Relaxed structures from a DFT study of the aqueous equilibrium [Cu(H2PO4)2(H2O)3] + H2PO4⁻ ⇌ [Cu(H2PO4)3(H2O)2]⁻ + H2O; ligand, in any protonation state: phosphate

They can include metastable forms and fragments. Learned potentials proposed many of the starting structures.

A dissolved species (1 Cu, 10 H, 14 O and 3 P atoms, charge -1, doublet), relaxed in B3LYP-D4 in a continuum of water:
28
pbc="F F F"
Cu -0.184 -0.875 -1.087
O -1.365 0.592 -1.619
P -1.642 1.901 -0.892
O -3.089 2.426 -1.322
O -0.707 3.037 -1.175
O -1.747 1.611 0.659
O -0.849 -0.747 1.062
P -0.003 -1.301 2.197
O 0.745 -2.556 1.848
O 0.938 -0.161 2.756
O -0.92 -1.653 3.46
O 1.468 0.153 -1.249
P 2.255 1.212 -0.498
O 3.786 1.119 -0.954
O 1.833 2.646 -1.013
O 2.261 1.129 0.996
O 0.914 -2.534 -0.761
O -1.705 -2.137 -1.619
H -3.806 1.782 -1.191
H -1.409 0.687 0.924
H 1.449 0.344 2.031
H -1.472 -0.916 3.775
H 3.922 1.17 -1.915
H 0.828 2.804 -1.079
H 1.836 -2.346 -1.005
H 0.922 -2.654 0.242
H -1.686 -2.986 -1.146
H -2.574 -1.746 -1.425

A dissolved species (1 Cu, 10 H, 14 O and 3 P atoms, charge -1, doublet), relaxed in B3LYP-D4 in a continuum of water:
28
pbc="F F F"
Cu -0.965 -0.959 0.182
O -0.704 2.351 1.093
P -1.858 2.127 0.036
O -3.079 2.917 0.338
O -1.166 2.715 -1.314
O -2.051 0.63 -0.156
O 0.593 -0.886 -1.349
P 1.457 0.236 -1.85
O 2.259 1.001 -0.831
O 0.607 1.249 -2.744
O 2.511 -0.319 -2.923
O 0.058 -0.058 1.642
P 1.411 -0.463 2.253
O 2.56 0.345 1.57
O 1.494 0.142 3.73
O 1.622 -1.948 2.261
O -2.307 -1.939 -1.021
O -0.383 -2.778 0.82
H -0.303 1.477 1.396
H -1.795 3.154 -1.912
H 2.417 0.592 0.568
H -0.057 1.777 -2.229
H 2.129 -0.927 -3.579
H 0.962 -0.345 4.383
H -3.073 -1.365 -1.194
H -2.67 -2.753 -0.634
H -0.106 -3.343 0.08
H 0.438 -2.629 1.383

A dissolved species (1 Cu, 12 H, 15 O and 3 P atoms, charge -1, doublet), relaxed in B3LYP-D4 in a continuum of water:
31
pbc="F F F"
Cu 0.136 -0.57 -0.636
O -0.158 -3.031 -0.216
P -1.42 -3.412 0.746
O -1.485 -4.874 1.016
O -1.06 -2.672 2.12
O -2.583 -2.736 0.066
O -0.251 -0.261 1.301
P -0.626 1.1 1.884
O 0.516 1.949 2.352
O -1.65 0.764 3.05
O -1.512 1.884 0.818
O 0.322 1.738 -1.034
P 1.649 2.464 -0.919
O 1.795 3.579 -2.056
O 2.866 1.59 -1.025
O 1.654 3.33 0.415
O 0.504 -1.04 -2.579
O -1.819 -0.549 -1.089
O 2.099 -0.781 -0.26
H 0.688 -3.411 0.077
H -0.799 -1.724 1.963
H -1.827 1.498 3.663
H -0.946 2.044 0.003
H 1.048 4.201 -2.105
H 2.529 0.083 -0.558
H 1.253 2.843 1.202
H -0.234 -0.771 -3.152
H 1.288 -0.584 -2.931
H -2.254 0.207 -0.66
H -2.218 -1.377 -0.657
H 2.497 -1.482 -0.8

A dissolved species with 12 outer waters (1 Cu, 34 H, 26 O and 3 P atoms, charge -1, doublet), relaxed in B3LYP-D4 in a continuum of water:
64
pbc="F F F"
Cu -0.119 -0.499 -0.679
O -1.474 0.791 -1.356
P -2.013 1.996 -0.589
O -3.433 2.39 -1.136
O -1.137 3.221 -0.645
O -2.268 1.559 0.918
O -0.463 -0.121 1.482
P 0.189 -0.862 2.63
O 0.835 -2.164 2.192
O 1.251 0.073 3.34
O -0.85 -1.102 3.794
O 1.332 0.839 -0.836
P 2.036 1.728 0.188
O 3.208 2.476 -0.556
O 1.026 2.837 0.701
O 2.635 1.062 1.396
O 1.175 -2.011 -0.489
O -1.576 -1.897 -0.721
H -4.079 1.629 -1.287
H -1.535 0.948 1.285
H 1.849 0.499 2.634
H -1.669 -1.606 3.467
H 2.999 2.801 -1.502
H 0.207 3.018 0.127
H 2.109 -1.853 -0.818
H 1.227 -2.162 0.488
H -1.346 -2.668 -0.143
H -2.394 -1.516 -0.305
O 4.598 -0.813 1.009
H 3.941 -0.092 1.155
H 4.263 -1.548 1.575
O -3.012 -0.475 -3.259
H -2.399 -0.047 -2.615
H -2.82 -1.422 -3.184
O -2.864 -2.462 2.784
H -3.317 -1.919 2.105
H -2.337 -3.101 2.253
O -4.986 0.315 -1.604
H -4.423 -0.071 -2.326
H -5.868 0.457 -1.98
O 0.082 3.907 -3.003
H -0.415 3.472 -3.712
H -0.376 3.637 -2.17
O -1.062 -3.816 1.16
H -0.825 -4.745 1.026
H -0.281 -3.377 1.579
O 2.705 3.153 -2.999
H 1.75 3.421 -3.027
H 2.717 2.227 -3.327
O -3.753 -0.873 0.596
H -4.403 -0.626 -0.095
H -3.376 -0.013 0.867
O 2.676 0.36 -3.158
H 2.111 -0.104 -3.795
H 2.11 0.501 -2.361
O 3.455 -2.784 2.61
H 2.494 -2.58 2.491
H 3.565 -3.682 2.263
O 3.648 -1.696 -1.394
H 4.083 -1.313 -0.59
H 3.541 -0.963 -2.034
O 0.176 2.841 3.422
H 0.428 1.935 3.673
H 0.453 2.89 2.485

A dissolved species with 12 outer waters (1 Cu, 34 H, 26 O and 3 P atoms, charge -1, doublet), relaxed in B3LYP-D4 in a continuum of water:
64
pbc="F F F"
Cu -0.073 -0.593 -1.178
O -1.572 0.698 -1.405
P -1.778 1.967 -0.571
O -3.3 2.363 -0.625
O -0.986 3.177 -0.995
O -1.432 1.632 0.936
O -0.731 -0.846 1.054
P 0.219 -1.485 2.061
O 1.037 -2.605 1.461
O 1.133 -0.345 2.68
O -0.55 -2.063 3.303
O 1.225 0.862 -1.255
P 2.121 1.684 -0.338
O 3.517 1.912 -1.041
O 1.482 3.124 -0.206
O 2.419 1.09 1.012
O 1.414 -1.934 -1.102
O -1.225 -2.12 -1.784
H -3.953 1.602 -0.418
H -1.141 0.677 1.088
H 1.606 0.236 1.986
H -1.261 -1.45 3.708
H 3.489 2.369 -1.95
H 0.515 3.181 -0.518
H 2.322 -1.557 -1.271
H 1.423 -2.27 -0.167
H -1.174 -2.882 -1.141
H -2.171 -1.883 -1.917
O 1.084 1.755 -3.905
H 0.376 2.443 -3.895
H 1.075 1.389 -2.994
O 3.425 2.982 -3.405
H 3.294 3.942 -3.37
H 2.551 2.604 -3.703
O -3.415 -1.029 1.645
H -2.476 -1.059 1.342
H -3.695 -1.955 1.7
O -0.891 3.675 -3.668
H -0.958 3.568 -2.686
H -0.565 4.578 -3.803
O -4.891 0.379 -0.169
H -4.411 -0.132 0.532
H -4.691 -0.126 -0.988
O -0.886 -4.089 0.015
H -0.158 -3.704 0.553
H -0.514 -4.892 -0.38
O -2.369 -0.457 4.197
H -2.899 -0.472 3.371
H -1.835 0.374 4.169
O 3.941 -1.096 -1.498
H 3.935 -0.154 -1.743
H 4.218 -1.079 -0.549
O 4.365 -0.844 1.2
H 3.715 -0.102 1.198
H 5.208 -0.442 1.457
O -0.491 1.565 4.07
H 0.159 0.972 3.64
H -0.118 1.752 4.945
O 2.288 -4.495 2.999
H 1.586 -4.876 3.546
H 1.833 -3.804 2.461
O -3.601 -0.831 -2.31
H -3.824 -0.762 -3.251
H -2.938 -0.12 -2.132
